- SnAs$_{2}$Se$_{2}$Te$_{2}$ (R3m, no. 160), on the lattice of SnSb2Se2Te2: rVV10 lowest optical phonon at the zone centre (negative if imaginary) -86.53 cm⁻¹
- GaAlNP (R3m): GGA-PBEsol lowest optical phonon at the zone centre (negative if imaginary) 115.2 cm⁻¹
- LaAg$_{2}$Al$_{2}$ (I4/mmm, no. 139), +1% uniaxial strain along [110]: GGA-PBEsol lowest optical phonon at the zone centre (negative if imaginary) 53.39 cm⁻¹
- Ga5P4Sb (Imm2), +1% biaxial strain in the (100) plane, other dimensions held: HSE lowest optical phonon at the zone centre (negative if imaginary) 65.31 cm⁻¹
- In$_{2}$Ga$_{2}$As$_{3}$Sb (R3m, no. 160): r²SCAN lowest optical phonon at the zone centre (negative if imaginary) 38.02 cm⁻¹
- In$_{4}$PAsSb$_{2}$ (Pmm2, no. 25): r²SCAN lowest optical phonon at the zone centre (negative if imaginary) 37.01 cm⁻¹
- Sc2TiPt3 (Immm): HSE lowest optical phonon at the zone centre (negative if imaginary) 76.41 cm⁻¹
- TiZn2Si (P4/mmm), +2% biaxial strain in the (001) plane, other dimensions held: SOGGA lowest optical phonon at the zone centre (negative if imaginary) 151.5 cm⁻¹
- AgCuIn (I4mm, no. 107), -4.5% biaxial strain in the (100) plane, other dimensions held: GGA-PBEsol lowest optical phonon at the zone centre (negative if imaginary) 140.2 cm⁻¹
- AuGaSTe (I212121): rev-vdW-DF2 lowest optical phonon at the zone centre (negative if imaginary) -32.79 cm⁻¹
- CaAuInGa (C2/m, no. 12), at 4.5 GPa: r²SCAN lowest optical phonon at the zone centre (negative if imaginary) 69.54 cm⁻¹
- WPt3 (Pmmm): PET-OMAD-S (machine-learned potential) lowest optical phonon at the zone centre (negative if imaginary) 91.49 cm⁻¹
- Mn$_{4}$HgSTe$_{4}$ (R3m, no. 160): MACE-MPA-0 (machine-learned potential) (remark: not the ground state) lowest optical phonon at the zone centre (negative if imaginary) 19.25 cm⁻¹
- CaCdAsH (P6$_{3}$mc, no. 186), on the lattice of CaCdPH: GGA-PBEsol lowest optical phonon at the zone centre (negative if imaginary) 65.85 cm⁻¹, mean electronic relative permittivity 9.590, long-wavelength refractive index (mean over directions) 3.097
- ScSF (P4/nmm, no. 129): GAM lowest optical phonon at the zone centre (negative if imaginary) 127.1 cm⁻¹
- Sr$_{2}$FeCuO$_{6}$ (R-3, no. 148): MACE-MPA-0 (machine-learned potential) (remark: doubtful) lowest optical phonon at the zone centre (negative if imaginary) 28.14 cm⁻¹